{"formula": "scandium gallium oxide (ScGa3O6)", "sg": "Cm, monoclinic", "case": "+1% equibiaxial strain in (001)", "xc": "PET-OMAD-S (machine-learned potential)", "strain energy per atom [meV atom⁻¹]": 1.263, "avg. in-plane stress (+ = tension) [GPa]": 1.846}
{"formula": "BaCdPF", "sg": "P4/nmm, tetragonal", "case": "+3% equibiaxial strain in (001)", "xc": "MACE-MPA-0 (machine-learned potential)", "strain energy per atom [meV atom⁻¹]": 9.907, "avg. in-plane stress (+ = tension) [GPa]": 2.161}